Simulation summary

Ru2Ga3 (space group I4/mmm)
functional: r²SCAN
lowest ω_opt(Γ) (< 0 if imaginary): 109.6 cm-1

GaBAsSb (space group Pmm2)
functional: GGA-PBEsol
lowest ω_opt(Γ) (< 0 if imaginary): 65.44 cm-1

Cs3TaSe2Po2 (space group Fmm2)
functional: GGA-PBEsol
lowest ω_opt(Γ) (< 0 if imaginary): 25.88 cm-1

Mg2ScSn (space group P4/mmm), at 6 GPa
functional: GGA-PBEsol
lowest ω_opt(Γ) (< 0 if imaginary): 161.8 cm-1

ordered Sc0.4In0.4Al0.2N (space group R3m)
functional: vdW-DF-cx
formation energy: -1.19 eV/atom

Au2ZnGe (space group Fm-3m)
functional: rev-vdW-DF2
formation energy: 0.01 eV/atom

Ti3Ir (space group Fm-3m)
functional: HSE
remark: doubtful: the cells may be in different spin or electronic states, so their differences needn't come from the stated change
N(E) within ~0.2 eV of EF: 1.184 states/eV per atom
⟨vF⟩: 3.602 10⁵ m/s

arsenopyrite-type IrN2, ε_[010] = +2.4%, uniaxial
functional: r²SCAN
lowest ω_opt(Γ) (< 0 if imaginary): 172.5 cm-1